formula & space group & system & method & remark & result \\
\hline
Pt₂Si & I4/mmm & stoichiometric composition & RPBE + transition-state theory with r²SCAN vibrations & the same calculation in r2SCAN missed its lab check on diffusion in compounds; a lower path may exist & Arrhenius activation energy of the basal-plane mass-transport diffusion coefficient of complete formula units (not a tracer coefficient) at 300 °C 3.01 eV; common logarithm of the basal-plane net-transport diffusivity (not the tracer value) of whole formula units in cm²/s at 100 °C -42.2; common logarithm of the basal-plane net-transport diffusivity (not the tracer value) of whole formula units in cm²/s at 300 °C -28.0; common logarithm of the basal-plane net-transport diffusivity (not the tracer value) of whole formula units in cm²/s at 400 °C -24.1 \\
gaseous Ti(OtBu)3 & - & name: tris(tert-butoxo)titanium & r²SCAN-D4//ωB97X-D3(BJ) & not checked against measurements & IP_vert 6.24 eV; adiabatic IP 5.96 eV; E(neutral) − E(anion) with both at the neutral equilibrium geometry 0.00 eV; adiabatic electron affinity (AEA) 0.06 eV; E(neutral) − E(anion) at the anion's equilibrium geometry 0.17 eV \\
parallel bilayer of H-MoTe2 in AbA AbA stacking & - & layers pressed together at 2 GPa, registry given from bottom to top, anions as capital letters & LDA & not checked against measurements & enthalpy relative to AbA BcB stacking 193.02 meV per unit cell; interlayer distance between facing atomic planes 3.869 Å \\
Al(CH₃)Cl₂(ads) → Al(CH₃)Cl(ads) + Cl(ads) on the Rh(111) surface & - & - & optB88-vdW//rev-vdW-DF2 & the same calculation in rev-vdW-DF2 missed its lab check & E_TS − E_IS, with the adsorbed reactant as initial state 0.10 eV; transition-state energy relative to the gas-phase reactant -1.97 eV \\